Formula  Symmetry  Method  Polycrystalline transverse sound velocity [km/s]  Debye temperature from elastic constants [K]
monoclinic ScAcK₂Se₄  #10  DFT-PBEsol  2.167  231.8
rhombohedral B₄PAs₂Sb  #160  DFT-PBEsol  4.821  653.6
monoclinic Zn₃CdSeS₂Te  #8  DFT-PBEsol  2.119  247.4
MnRuZn4  P4/mmm  DFT-PBEsol  2.414  340.9
tetragonal Hg₂CdZnS₄  #82  CAM-B3LYP  2.006  231.3
orthorhombic ZnAg₂SiS₂Se₂  #42  DFT-PBEsol  1.996  239.7
orthorhombic Zn₃Se₂Te  #44  DFT (LDA)  2.260  263.5
orthorhombic ordered MgSe₀.₆Te₀.₄  #44  DFT-PBEsol  1.958  213.9